Calculated properties

Formula  Space group  System  Method  Remark  Result
NbS6Se2W3  Imm2, No. 44  Bi_Se defect, 1 in 4  r²SCAN+D3(BJ)  -  lattice constant a 3.232 angstrom; b 25.37 angstrom; lattice constant c 5.620 angstrom; mean dopant–neighbour distance over the 3 closest atoms 2.923 angstrom; ΔV/V (per-atom volumes) 1.637 %
BaCu2Al3  Cmcm  Au substituting for Cu, 1 in 8  r²SCAN  -  lattice constant a 10.91 angstrom; b 8.158 angstrom; lattice constant c 5.226 angstrom; mean dopant–neighbour distance over the 8 closest atoms 2.640 angstrom; ΔV/V (per-atom volumes) 1.639 %
BeP2Si  I-42d, No. 122  Cu_Be defect, 1 in 16  r²SCAN  -  lattice constant a 5.121 angstrom; lattice constant c 10.22 angstrom; mean dopant–neighbour distance over the 4 closest atoms 2.243 angstrom; ΔV/V (per-atom volumes) 0.335 %
ordered MoSe0.5Te1.5  P2/m, No. 10  P_Se defect, 1 in 4  r²SCAN+rVV10  -  lattice constant a 6.033 angstrom; b 3.497 angstrom; lattice constant c 13.79 angstrom; mean dopant–neighbour distance over the 3 closest atoms 2.395 angstrom; ΔV/V (per-atom volumes) -1.399 %
Ag2CuMg  Fm-3m, No. 225  -  r²SCAN  -  lattice constant a 6.336 angstrom; crystallographic density Dx 7.929 g/cm^3; average nearest-neighbor distance ⟨dNN⟩ 2.743 angstrom; shortest interatomic distance 2.743 angstrom
GaRhSb  F-43m, No. 216  Bi_Sb defect, 1 in 8  r²SCAN  -  lattice constant a 6.148 angstrom; mean dopant–neighbour distance over the 4 closest atoms 2.742 angstrom; ΔV/V (per-atom volumes) 1.101 %
Pt3Ni2CuAl9  P3m1  Au substituting for Pt (site 1 of 3), 1 in 9  r²SCAN  -  lattice constant a 4.141 angstrom; lattice constant c 15.17 angstrom; mean dopant–neighbour distance over the 11 closest atoms 2.687 angstrom; ΔV/V (per-atom volumes) 0.405 %
CaCu3Ir4O12  Im-3, No. 204  Ni_Cu defect, 1 in 6  r²SCAN  -  lattice constant a 7.436 angstrom; mean dopant–neighbour distance over the 4 closest atoms 1.856 angstrom; ΔV/V (per-atom volumes) -0.382 %
AuLa2Pd3Sb4  P-4m2, No. 115  -  r²SCAN  -  lattice constant a 4.714 angstrom; lattice constant c 10.53 angstrom
La9AlSn2  P4/mmm  Bi substituting for Sn, 1 in 4  r²SCAN  -  lattice constant a 5.029 angstrom; lattice constant c 15.13 angstrom; mean dopant–neighbour distance over the 12 closest atoms 3.598 angstrom; ΔV/V (per-atom volumes) 0.279 %
Al5Au5Sr2  Pmmm, No. 47  Ga_Al defect (next to 3 Al and 5 Au), 1 in 10  r²SCAN  -  lattice constant a 4.350 angstrom; b 5.556 angstrom; lattice constant c 9.955 angstrom; mean dopant–neighbour distance over the 8 closest atoms 2.786 angstrom; ΔV/V (per-atom volumes) 0.033 %
Al2CrCuIr2Zr2  P-4m2, No. 115  Mn_Ir defect (site 2 of 2), 1 in 8  r²SCAN  doubtful  lattice constant a 4.397 angstrom; lattice constant c 6.449 angstrom; mean dopant–neighbour distance over the 8 closest atoms 2.661 angstrom; ΔV/V (per-atom volumes) -1.000 %
Nb2V3Al  P63/mmc  -  r²SCAN  -  lattice constant a 4.912 angstrom; lattice constant c 8.718 angstrom; crystallographic density Dx 6.667 g/cm^3; average nearest-neighbor distance ⟨dNN⟩ 2.593 angstrom; shortest interatomic distance 2.388 angstrom
Ag5SbZn  P4/mmm, No. 123  In_Zn defect, 25% In  GGA-PBEsol  -  lattice constant a 4.059 angstrom; lattice constant c 8.008 angstrom; mean dopant–neighbour distance over the 12 closest atoms 2.898 angstrom; ΔV/V (per-atom volumes) 1.421 %
C5Hf2Nb3  C2/m, No. 12  Mo_Nb defect (site 1 of 2), 1 in 9  r²SCAN  -  lattice constant a 5.549 angstrom; b 3.204 angstrom; lattice constant c 13.22 angstrom; mean dopant–neighbour distance over the 6 closest atoms 2.252 angstrom; ΔV/V (per-atom volumes) -0.593 %
MoNi2  P6/mmm  -  GGA-PBEsol  -  lattice constant a 4.049 angstrom; lattice constant c 2.504 angstrom